Calculated properties

* Ti₂Ni₄SnGa in #123: MS1 mean density of states in a window of roughly ±0.2 eV centred on E_F 0.830 states/eV per atom
* CdI2-type silicon disulfide, at p = 4 GPa: HSE06+D3 electron effective mass m* 0.34 m₀
* Mg₇Pb in #187: r2SCAN bulk modulus B 41 GPa
* hexagonal tungsten carbide in #187, +1.5% [112̄0] uniaxial strain: LDA mean density of states in a window of roughly ±0.2 eV centred on E_F 0.130 states/eV per atom
* ZnGeIn₂O₅ in #156: r2SCAN (remark: doubtful: it includes the strain energy of another functional's geometry) enthalpy of formation -1.31 eV per atom
* Mo₄WAl in #12: r2SCAN shortest Mo–neighbor distance in the first coordination shell 2.668 angstrom, distance from molybdenum to the furthest atom in its first coordination sphere 3.210 angstrom
* CsInAs in #12: PBEsol (remark: without LO-TO splitting) highest-frequency Γ mode without LO–TO splitting 180 cm^-1
* C₆H₁₆B₂Cl₄N₂ in #2, under biaxial strain of +3% in the (001) plane: r²SCAN+D3(BJ) V/N 10.2 Å3/atom
* HfCoGa2 in Cmcm: r2SCAN (remark: doubtful: two programs disagree under PBEsol) c-axis lattice parameter 6.352 angstrom
* SrNbNO2 in I4/mcm: PET-MAD-S 1.6 (machine-learned potential) shear modulus (VRH average) 109.0 GPa, Young's modulus (Voigt–Reuss–Hill average) 268.9 GPa, ΔE (vs. Ima2 phase) 67.79 meV per atom, Poisson's ratio ν_H in the Hill approximation 0.234, polycrystalline longitudinal sound velocity 7.367 km s⁻¹, transverse elastic wave velocity in the polycrystal 4.342 km s⁻¹
* LaMnIn₅ in #123, under biaxial strain of -0.5% in the (100) plane: PBEsol+DMFT largest lasting magnetic moment of any d shell in the paramagnetic regime 2.893 μ_B, highest instantaneous on-site magnetic moment of the d electrons 3.180 μ_B
* GdY₃Cu₂O₈ in #38, -2% [010] uniaxial strain: r2SCAN V/N 12.3 Å3/atom
* C₄H₆S₄ in #14: r²SCAN+D3(BJ) enthalpy of formation -0.05 eV per atom
* NiCo₂TiO₆ in #146: r²SCAN-L (remark: doubtful: it includes the strain energy of another functional's geometry) enthalpy of formation -1.79 eV per atom
* In2MoO6 in I-42m: HSE06 crystallographic density D_x 6.050 g/cc, average nearest-neighbor distance 1.948 angstrom, cell parameter a 3.965 angstrom, c-axis lattice parameter 14.72 angstrom, average nearest-neighbor distance at the 6-coordinate In site 2.192 angstrom
* ordered CuGa₀.₅In₀.₅O₂ in #164: LDA+U V/N 12.0 Å3/atom